Formula; Case; Theory; Remark; Result
amorphous mixed oxide of indium, gallium and zinc in the atomic proportions 3:1:2; O atom (bonded to 3 In and 1 Zn at 2.11 to 2.23 Å), quenched structure 3, no defects; DFT-r2SCAN; "such values missed their lab check; a learned potential made the glass"; "¹⁷O quadrupolar coupling constant C_Q 2.50 MHz; EFG asymmetry parameter η 0.80"
amorphous oxide of In and Zn in the atomic ratio 1:5; "O atom (bonded to 4 Zn; 3.55 Å from the defect) at interstitial H (charge -1; as H on metal; nearest metals Zn at 1.6 Å, In at 2.1 Å, Zn at 2.6 Å, Zn at 3.2 Å and Zn at 3.2 Å)"; HSE06 on r²SCAN geometries; "such values missed their lab check; a learned potential made the glass; usually not the lowest form at this charge"; ¹⁷O quadrupolar coupling constant C_Q -2.72 MHz
a-InGaZnO4; "O atom (bonded to 1 In and 3 Zn; 2.59 Å from the defect) at an O vacancy (charge 0; the missing O was bonded to 2 In, 1 Ga and 1 Zn; nearest metals In at 2.1 Å, Zn at 2.2 Å, In at 2.3 Å, Ga at 2.4 Å and Zn at 3.3 Å)"; DFT-r2SCAN; "such values missed their lab check; a learned potential made the glass"; "¹⁷O quadrupolar coupling constant C_Q -1.96 MHz; EFG asymmetry parameter η 0.74"
amorphous mixed oxide of indium, gallium and zinc in the atomic proportions 1:1:2; "O atom (bonded to 1 Ga and 2 Zn; 3.45 Å from the defect) at interstitial H (charge -1; as a hydroxyl; nearest metals Zn at 2.4 Å, Ga at 2.6 Å, Ga at 2.7 Å, Zn at 3.0 Å and Ga at 3.0 Å)"; HSE06 on r²SCAN geometries; "such values missed their lab check; a learned potential made the glass; metals trap two of the electrons, and in HSE06 such forms are almost never as stable as charge +1"; ¹⁷O quadrupolar coupling constant C_Q 6.03 MHz